Computed values

When Co3Pt2Pd5 in P4/mmm, tetragonal is calculated with PET-OMat-S (machine-learned potential), the stiffness matrix element C44 is 92.95 GPa, the Poisson's ratio from the Hill-averaged bulk and shear moduli is 0.305, the longitudinal wave speed c_L in a polycrystal is 4.505 km/s, the transverse sound velocity v_t of the polycrystalline aggregate is 2.387 km/s and the Θ_D (elastic) is 328.5 K.
We ran BEEF-vdW on NbRh in P2/m, monoclinic (remark: doubtful: it includes the strain energy of another functional's geometry) and found that its heat of formation is -0.39 eV/atom.
When Sr2HfTiSe6 in P4mm, tetragonal (at 1 GPa) is calculated with HSE06, the theoretical electronic band gap is 0.00 eV.
We ran r2SCAN on Li2SnGeS4 in Cm, monoclinic (-0.5% biaxial strain in the (100) plane) and found that its strain-induced change in total energy is 0.313 meV/atom and its mean in-plane stress (negative in compression) is -0.430 GPa.